Calculated properties

1. amorphous Al2O3 with 7.2 OH/nm², reaction [C2H3O2]* + MoO2(acac)2 → acac* + [C2H3O2]MoO2(acac)* (MoO2(acac)2 = bis(acetylacetonato)dioxomolybdenum) at a full inhibitor layer of acetic acid (bound by AcOH + OH* → C2H3O2* + H2O; 5.4 per nm²), in-plane cell area 1.11 nm², pressure of the gas 10 Pa: transition-state theory on optB88-vdW//r²SCAN+rVV10 (remark: not checked against measurements; a higher saddle may lie on the way; crowded by its periodic images; from a constrained structure, not a true saddle; one patch of a glass that a learned potential made; the product can fall back, so it assumes a further step that takes 1 s; the reference layer relaxed to a lower form; the slab has a lower form; with estimated vibrations) log10 of net reaction events per site per second at 150 °C, disregarding competing reactions -24.5, log10 of net reaction events per site per second at 250 °C, disregarding competing reactions -20.7, log10 of net reaction events per site per second at 350 °C, disregarding competing reactions -19.0
2. amorphous HfO2 with 6.7 F per nm², reaction F* + HfCl4 → Cl* + HfFCl3, 1.19 nm² cell: rev-vdW-DF2//r²SCAN+rVV10 (remark: not checked against measurements; one patch of a glass that a learned potential made; the slab has a lower form) reaction energy from the separated reactants to the adsorbed products -1.31 eV, reaction energy from the separated reactants to the separated products 0.05 eV, ΔE_des (gaseous product) 1.37 eV
3. θ-TaN(0001), with a full layer of NH in the places of the next N, MoO2Cl2 adsorbed, 0.89 nm² cell: r²SCAN+rVV10 (remark: not checked against measurements; crowded by its periodic images; the adsorbed molecule is an ion) molecular ΔE_ads (negative for binding) -0.98 eV
4. amorphous Si3N4 film surface with NH2 and NH site densities of 4.3 and 4.3 nm⁻², respectively, reaction N-H* + Ir(MeCp)(chd) → N-Ir(MeCp)(chd·H)* (Ir(MeCp)(chd) = (1,3-cyclohexadiene)(methylcyclopentadienyl)iridium), lateral cell area: 1.16 nm²: rev-vdW-DF2//r²SCAN+rVV10 (remark: r2SCAN+rVV10 missed its lab check on barriers; its edge-sharing tetrahedra may be unusually reactive; one patch of a glass that a learned potential made; the saddle may be that of another motion; the slab has a lower form) activation energy from the adsorbed state 1.99 eV, ΔETS (vs. separated reactants) 1.18 eV
5. clean Cu(100) surface, tricarbonyl(trimethylenemethane)ruthenium adsorbed on a full inhibitor layer of (dimethylamino)trimethylsilane (bound by SiMe3(NMe2) → SiC5H14N* + ½ H2; 2.0 per nm²), less one molecule per cell,, lateral cell area: 1.01 nm²: transition-state theory on rev-vdW-DF2//r²SCAN+rVV10 (remark: not checked against measurements; with estimated vibrations) Arrhenius activation energy Ea,des for desorption of the intact molecule, T = 250 °C 0.84 eV, log10(k_des/s⁻¹) for molecular desorption at 150 °C 7.9, log10(k_des/s⁻¹) for molecular desorption at 250 °C 9.8, log10(k_des/s⁻¹) for molecular desorption at 350 °C 11.1
6. SiOCH modeled as methylated amorphous SiO2 with 2.8 Si-CH3 and 1.4 OH groups per nm², following O-H* + WCl5 → O-WCl4* + HCl, H2 adsorbed, lateral cell area: 1.45 nm²: r²SCAN+rVV10 (remark: one patch of a glass that a learned potential made; the reference surface relaxed to a lower form; the slab may have a lower form) change in the surface-normal dipole moment per cell on adsorption, positive if its positive end is on the vacuum side 0.00 e Å, ZPE correction to the adsorption energy 0.03 eV, ΔS_ads (harmonic, 250 °C, 1 bar) -48 J/(mol K)
7. clean Ru(0001) surface, reaction [C6H5O3P]H* + Ru(EtCp)2 → [C6H5O3P]Ru(EtCp)* + EtCpH (Ru(EtCp)2 = bis(ethylcyclopentadienyl)ruthenium) at a full inhibitor layer of phenylphosphonic acid (bound by PhPO3H2 → PC6H6O3* + ½ H2; 1.9 per nm²), lateral cell area: 1.57 nm²: r²SCAN+rVV10 (remark: not checked against measurements) reaction energy from the separated reactants to the adsorbed products -0.50 eV, reaction energy from the separated reactants to the separated products 1.39 eV
8. H-capped germanium (100)-(2×1) surface, one H on each atom of the dimers, reaction AsH3 → AsH2* + H*, in-plane cell area 1.28 nm², pressure of the gas 10 Pa: transition-state theory on ωB97M-V//r²SCAN+rVV10 (remark: r2SCAN+rVV10 missed its lab check on sticking probabilities; the product can fall back, so it assumes a further step that takes 1 s; with estimated vibrations) log10 of net reaction events per site per second at 150 °C, disregarding competing reactions -24.0, log10 of net reaction events per site per second at 250 °C, disregarding competing reactions -19.1, log10 of net reaction events per site per second at 350 °C, disregarding competing reactions -15.8, log10 of net reaction events per site per second at 450 °C, disregarding competing reactions -14.6
9. bare (100) face of TiN, reaction ZrCp(NMe2)3 → Zr(C5H5)(NMe2)2* + NMe2* (ZrCp(NMe2)3 = (cyclopentadienyl)tris(dimethylamido)zirconium) at a full inhibitor layer of butanethiol (bound by BuSH → C4H9S* + ½ H2; 5.6 per nm²), in-plane cell area 1.78 nm², pressure of the gas 10 Pa: transition-state theory on r²SCAN+rVV10 (remark: not checked against measurements; a surface atom is drawn up, over an unknown barrier; from a constrained structure, not a true saddle; its electronic state is in doubt; the inhibitors move aside, over an unknown barrier; the reference layer relaxed to a lower form; with estimated vibrations) Arrhenius parameter Ea for the rate constant from the adsorbed state at 250 °C 5.86 eV, log10 of the attempt frequency for reaction from the adsorbed state in s⁻¹ at 250 °C 8.1, log k (base 10, k in s⁻¹) for the surface reaction from the adsorbed state at 250 °C -48.4, log10 of the reactive sticking probability at 250 °C -63.2
10. hydroxylated monoclinic ZrO2(-111), with 4.5 bridging OH per nm², carrying the product of O-H* + MoOCl4 → O-MoOCl3* + HCl, H2 adsorbed, 1.33 nm² cell, gas at 10 Pa: transition-state theory on HSE06-D3(BJ)//r²SCAN+rVV10 (remark: not checked against measurements) lg θeq for molecular adsorption at 250 °C, with no reactions considered -7.8
11. amorphous WO3 with 4.1 × 10¹⁴ OH/cm² (model of W native oxide), reaction O-H* + MoO2Cl2 → O-MoO2Cl* + HCl at a full inhibitor layer of trimethoxy(propyl)silane (bound by Si(nPr)(OMe)3 + H* → SiC5H13O2* + CH4O; 2.0 per nm²), in-plane cell area 1.46 nm², pressure of the gas 10 Pa: transition-state theory on ωB97M-V//r²SCAN+rVV10 (remark: not checked against measurements; from a constrained structure, not a true saddle; one patch of a glass that a learned potential made; with estimated vibrations) Arrhenius parameter Ea for the rate constant from the adsorbed state at 400 °C 1.08 eV, log k (base 10, k in s⁻¹) for the surface reaction from the adsorbed state at 400 °C 5.2, log10 of the reactive sticking probability at 400 °C -7.5
12. clean Mo(110) surface, bis(cyclopentadienyl)dimethylhafnium adsorbed, in-plane cell area 1.12 nm², pressure of the gas 10 Pa: transition-state theory on rev-vdW-DF2//r²SCAN+rVV10 (remark: this method missed its lab check on desorption; the adsorbed molecule has a nearly broken bond) lg θeq for molecular adsorption at 250 °C, with no reactions considered 0.0
13. H-capped silicon (100)-(2×1) surface, one H on each atom of the dimers, reaction Si-H* + Hf(OiPr)4 → Si-OiPr* + HfH(OiPr)3 (Hf(OiPr)4 = tetraisopropoxohafnium), lateral cell area: 2.36 nm²: optB88-vdW//r²SCAN+rVV10 (remark: not checked against measurements) reaction energy from the separated reactants to the adsorbed products -0.68 eV, reaction energy from the separated reactants to the separated products 0.56 eV, ΔE_des (gaseous product) 1.24 eV
14. (0001) facet of wurtzite-type ZnO bearing 5.6 bridging hydroxyl (OH) groups per square nanometer, reaction O-[C3H9Si]* + Ru(EtCp)2 → O-Ru(EtCp)* + [C3H9Si]EtCp (Ru(EtCp)2 = bis(ethylcyclopentadienyl)ruthenium) at a full inhibitor layer of (dimethylamino)trimethylsilane (bound by SiMe3(NMe2) + H* → SiC3H9* + C2H7N; 2.8 per nm²), less one molecule per cell,, in-plane cell area 1.44 nm², pressure of the gas 10 Pa: transition-state theory on HSE06-D3(BJ)//r²SCAN+rVV10 (remark: not checked against measurements; from a constrained structure, not a true saddle; the polar slab has an unscreened field; with estimated vibrations) log k (base 10, k in s⁻¹) for the surface reaction from the adsorbed state at 250 °C -38.2
15. Ru(0001) surface covered by disordered RuO2 with 3.8 OH/nm² (Ru native-oxide model), reaction MoO2Br2 → MoO2Br* + Br*, lateral cell area: 1.57 nm²: RPBE//r²SCAN+rVV10 (remark: not checked against measurements; its electronic state is in doubt; one patch of a glass that a learned potential made) reaction energy from the separated reactants to the adsorbed products 0.76 eV
16. clean W(110) surface, tetrakis(dimethylamido)hafnium adsorbed on a full inhibitor layer of aniline (bound by aniline → C6H6N* + ½ H2; 2.7 per nm²), in-plane cell area 1.48 nm², pressure of the gas 10 Pa: transition-state theory on r²SCAN+rVV10 (remark: not checked against measurements; with estimated vibrations) lg θeq for molecular adsorption at 250 °C, with no reactions considered -6.7
17. Si0.5Ge0.5(100)-(2×1), with one H on each dimer atom, reaction RuCp2 → Ru(C5H5)* + C5H5* (RuCp2 = bis(cyclopentadienyl)ruthenium), 1.22 nm² cell, gas at 10 Pa: transition-state theory on rev-vdW-DF2//r²SCAN+rVV10 (remark: this method missed its lab check on sticking probabilities; a lower path may exist; one random arrangement of the alloy; other bonds change too; the saddle covers only part of the step; with estimated vibrations) log k (base 10, k in s⁻¹) for the surface reaction from the adsorbed state at 250 °C -14.4
18. hexagonal-phase La2O3(0001) hydroxylated to 10.0 OH groups/nm², reaction O-H* + Hf(NMe2)4 → O-Hf(NMe2)3* + HNMe2 (Hf(NMe2)4 = tetrakis(dimethylamido)hafnium) at a full inhibitor layer of butanethiol (bound by BuSH + OH* → C4H9S* + H2O; 5.8 per nm²), in-plane cell area 1.20 nm², pressure of the gas 10 Pa: transition-state theory on optB88-vdW//r²SCAN+rVV10 (remark: not checked against measurements; from a constrained structure, not a true saddle; the slab has a lower form; the surface has many forms, and lower ones may exist; with estimated vibrations) log k (base 10, k in s⁻¹) for the surface reaction from the adsorbed state at 250 °C -105.1
19. bare Ta(110), reaction Ru(EtCp)2 → Ru(EtCp)* + EtCp* (Ru(EtCp)2 = bis(ethylcyclopentadienyl)ruthenium), 1.23 nm² cell: optB88-vdW//r²SCAN+rVV10 (remark: not checked against measurements) reaction energy from the separated reactants to the adsorbed products -4.67 eV
20. clean Co(0001) surface, reaction [C4H9S]* + MoCl5 → Cl* + [C4H9S]MoCl4 at a full inhibitor layer of butanethiol (bound by BuSH → C4H9S* + ½ H2; 6.1 per nm²), in-plane cell area 1.47 nm², pressure of the gas 10 Pa: transition-state theory on r²SCAN+rVV10 (remark: not checked against measurements; the separated products may be too high; with estimated vibrations) Ea,des of the gaseous product at 400 °C (Arrhenius) 1.10 eV, log₁₀ of the Arrhenius prefactor for desorption of the gaseous reaction product, in s⁻¹, at 400 °C 19.7, log10(k_des/s⁻¹) of the gaseous product at 400 °C 11.5
21. bare (100) face of TiC, reaction MoOCl4 → MoCl4* + O*, in-plane cell area 1.21 nm², pressure of the gas 10 Pa: transition-state theory on rev-vdW-DF2//r²SCAN+rVV10 (remark: this method missed its lab check on sticking probabilities; with estimated vibrations) log k (base 10, k in s⁻¹) for the surface reaction from the adsorbed state at 250 °C -3.3